We ran DFT (PBE) on orthorhombic Ti2NbVSi8 (C222) (remark: doubtful: it includes the strain energy of another functional's geometry) and found that its formation energy referenced to the F222 phases of TiVSi4 and TiNbSi4 is 2.102 meV per atom.